First-principles data

| formula | space group | method | Ru NQCC (absolute value) [MHz] | highest pure quadrupole resonance frequency of ruthenium [MHz] |
|---|---|---|---|---|
| LiSr2RuN4 | P2_1/m, monoclinic | DFT (r2SCAN) | 80.7 | 24.2 |